Simulation summary

compound  space group  functional  result
Sc2TeSe  R3m  r²SCAN  degree of elongation of the equilibrium particle shape 1; flatness of the equilibrium crystal shape 1.06; Wulff area fraction of the main facet family 76 %; mean surface energy of the equilibrium morphology 0.65 J/m2; formation energy of a 5 nm nanoparticle -1.441 eV/atom; sphericity (Wulff construction) 0.87
Hf5IrSb2  I4/mcm  r²SCAN  degree of elongation of the equilibrium particle shape 1.14; flatness of the equilibrium crystal shape 1; Wulff area fraction of the main facet family 43 %; mean surface energy of the equilibrium morphology 1.458 J/m2; formation energy of a 5 nm nanoparticle -0.428 eV/atom; sphericity (Wulff construction) 0.96
La5PS4  I4/mmm  r²SCAN+rVV10  degree of elongation of the equilibrium particle shape 1; flatness of the equilibrium crystal shape 1.074; mean surface energy of the equilibrium morphology 0.81 J/m2; formation energy of a 5 nm nanoparticle -2.163 eV/atom; sphericity (Wulff construction) 0.81
Heusler ScCu2Ga  Fm-3m  r²SCAN  degree of elongation of the equilibrium particle shape 1; flatness of the equilibrium crystal shape 1; mean surface energy of the equilibrium morphology 1.524 J/m2; formation energy of a 5 nm nanoparticle -0.232 eV/atom; sphericity (Wulff construction) 0.98
4H-barium manganite  -  r²SCAN  degree of elongation of the equilibrium particle shape 1.26; flatness of the equilibrium crystal shape 1; Wulff area fraction of the main facet family 48 %; mean surface energy of the equilibrium morphology 1.06 J/m2; formation energy of a 5 nm nanoparticle -2.500 eV/atom; sphericity (Wulff construction) 0.93
Sr2NiTaO6  I4/m  r²SCAN  degree of elongation of the equilibrium particle shape 1; flatness of the equilibrium crystal shape 1.012; Wulff area fraction of the main facet family 31 %; mean surface energy of the equilibrium morphology 1.22 J/m2; formation energy of a 5 nm nanoparticle -2.636 eV/atom; sphericity (Wulff construction) 0.96
LiCrTiO4  Imma  r²SCAN  degree of elongation of the equilibrium particle shape 1.027; flatness of the equilibrium crystal shape 1.11; Wulff area fraction of the main facet family 43 %; mean surface energy of the equilibrium morphology 1.31 J/m2; formation energy of a 5 nm nanoparticle -2.708 eV/atom
CuPt-type PdAg  -  r²SCAN  degree of elongation of the equilibrium particle shape 1.04; flatness of the equilibrium crystal shape 1; mean surface energy of the equilibrium morphology 1.30 J/m2; formation energy of a 5 nm nanoparticle 0.090 eV/atom; sphericity (Wulff construction) 0.93
Ba2Ir3O8  C2/m  r²SCAN  degree of elongation of the equilibrium particle shape 1.29; flatness of the equilibrium crystal shape 1.171; Wulff area fraction of the main facet family 25 %; mean surface energy of the equilibrium morphology 0.84 J/m2; formation energy of a 5 nm nanoparticle -1.478 eV/atom; sphericity (Wulff construction) 0.92
Ca5Ir3O12  P-62m  r²SCAN  degree of elongation of the equilibrium particle shape 1.29; flatness of the equilibrium crystal shape 1; Wulff area fraction of the main facet family 53 %; mean surface energy of the equilibrium morphology 1.10 J/m2; formation energy of a 5 nm nanoparticle -2.052 eV/atom; sphericity (Wulff construction) 0.93
Mn2Ga5  P4/mbm  r²SCAN  degree of elongation of the equilibrium particle shape 1.11; flatness of the equilibrium crystal shape 1; Wulff area fraction of the main facet family 29 %; mean surface energy of the equilibrium morphology 1.048 J/m2; formation energy of a 5 nm nanoparticle -0.026 eV/atom; sphericity (Wulff construction) 0.95
BaCuAs2O7  P21/c  r²SCAN  degree of elongation of the equilibrium particle shape 1.1; flatness of the equilibrium crystal shape 1.27; Wulff area fraction of the main facet family 23 %; mean surface energy of the equilibrium morphology 0.684 J/m2; formation energy of a 5 nm nanoparticle -1.647 eV/atom; sphericity (Wulff construction) 0.92